First-principles data

Task: estimate the TPSS result for Sn4Ge9Si3 [Cm] (-3% biaxial strain in the (100) plane).
Answer: volume 24.5 Å³/atom

Task: estimate the GGA-PBEsol result for cubic LiCrRu2 [Fm-3m] (remark: without LO-TO splitting).
Answer: top optical phonon 525 cm-1

Q: What does GGA-PBEsol give for InGaAl2O6 [R3] (remark: doubtful)?
A: The hole mass (harmonic mean over directions) is 1.884 m_e.

Experimentally, unstrained CdO (Fm-3m) has an optical gap of 2.1 eV (mostly optical data, may exceed electronic gap).
Task: estimate the GGA-PBEsol result for zincblende cadmium oxide (+1% (110) biaxial strain).
Answer: calculated band gap 0.00 eV

Q: What does DFT-LDA give for tetragonal ordered GeS0.5Se0.5 [P4/mmm]?
A: The bulk modulus is 72 GPa.

Task: estimate the GGA-PBEsol result for orthorhombic GeSc2Se2Te2 [Imm2] (-1% uniaxial strain parallel to [010]).
Answer: lattice constant a 5.601 Å, lattice constant b 5.633 Å, lattice constant c 11.14 Å, density 5.442 g/cm³, mean distance to the nearest neighbour 2.690 Å and shortest distance from Sc to its first shell of neighbours 2.609 Å

Task: estimate the GW (G0W0@PBE) result for rhombohedral NaBiSSe [R3m].
Answer: calculated band gap 1.90 eV

Task: estimate the PET-MAD-S 1.6 (machine-learned potential) result for tetragonal PtPb3Se3Te [P4/mmm].
Answer: lowest optical phonon at the zone centre (negative if imaginary) -96.99 cm⁻¹